DFT results

orthorhombic TiCo₂O₄ (space group Imma, No. 74) / r2SCAN+U / energy above hull (E_hull): 15 meV atom⁻¹ / crystal density: 5.03 g/cc; vs expt.: TiCo2O4 (cubic, Fd-3m): density 5.1 g/cm³ (298 K)